DFT results

According to GFN1-xTB (tight binding), monoclinic ZrTi2VC4 (zirconium titanium vanadium carbide) (No. 12) (remark: without LO-TO splitting) has a top optical phonon of 660 cm-1.

According to SevenNet-l3i5 (machine-learned potential), orthorhombic Zr2Co3NiSi4 (zirconium cobalt nickel silicide) (No. 21) has a bulk modulus of 185 GPa.

At the PET-OMat-S (machine-learned potential) level, rhombohedral Na3LuCl6 (sodium lutetium chloride) (No. 146) (remark: without LO-TO splitting) shows a top optical phonon of 262 cm-1.

At the hybrid DFT (HSE06) level, tetragonal ZrTiNi2Si2 (zirconium titanium nickel silicide) (No. 115) (on the lattice of ZrTiPt2Si2) shows a calculated smallest direct gap of 0.766 eV, a shear modulus (Hill average) of 64.06 GPa, a Young's modulus (Hill average) of 149.4 GPa, an elastic constant C11 of 166.3 GPa, an elastic constant C12 of 21.36 GPa and an elastic constant C13 of 36.96 GPa.

At the rVV10 level, monoclinic C10H10F6IN2P (No. 12) (-1% biaxial strain in the (100) plane) (remark: doubtful) shows a hole mass (harmonic mean over directions) of 1.647 m_e.

According to DFT-LDA, Zr2C (P-3m1) has an energy of formation of -0.66 eV/atom.

At the DFT (PBEsol) level, trigonal SrNiSeO6 (No. 149) (on the lattice of SrNiTeO6) shows a calculated smallest direct gap of 0.903 eV.

At the DFT (r2SCAN) level, tetragonal DyCuOSe (No. 129) (-1.5% biaxial strain in the (100) plane) shows a largest spin moment on one atom of 4.805 μB.

According to HSEsol, L12 FePd3 (at 2.5 GPa) has a net moment of 1.15 μB/atom. In experiments on FePd3 (Cu3Au type, Pm-3m) at ambient pressure, the saturation moment per atom is 1.09 μB (0 K, ordered state).

At the DFT-LDA level, tetragonal BeCdSi2As4 (No. 82) (remark: doubtful: it includes the strain energy of another functional's geometry) shows an energy of formation of -0.12 eV/atom.

According to HSE06+BSE, monoclinic bismuth selenoiodide (BiSeI) (No. 11) has a median energy of the optical transitions of 3.446 eV.

At the WC level, TaCo2 (Cmmm) shows a density of states within about 0.2 eV of the Fermi level of 0.551 states/eV per atom.

At the hybrid DFT (HSE06) level, TaCr3S8 (R-3m) (spins up-up-down) shows a largest spin moment on one atom of 2.824 μB.

At the DFT (r2SCAN) level, cubic perovskite TlNiF3 shows a net moment of 0.00 μB/atom. In the lab, TlNiF3 (6H, P63/mmc) shows a saturation moment per atom of 0.084 μB (77 K).

According to DFT-LDA, rhombohedral intermetallic Sr2AuAl (No. 160) has an energy of formation of -0.49 eV/atom.

At the hybrid DFT (HSE06) level, tetragonal Al2S2Se (No. 109) shows a calculated smallest direct gap of 3.904 eV.